Computed values

Dy3Sc2S7 in C2/m, (101) surface / r²SCAN / surface energy γ 0.7 J m-2
cubic AgCs2SbBr6(111) surface / r2SCAN+rVV10 / surface energy γ 0.2 J m-2
Cu15Pr2Li2(11-23) surface in R-3m / r²SCAN / surface energy γ 1.3 J m-2
ordered GeTe0.75Se0.25(10-11) surface in R3m / r2SCAN+rVV10 / surface energy γ 0.3 J m-2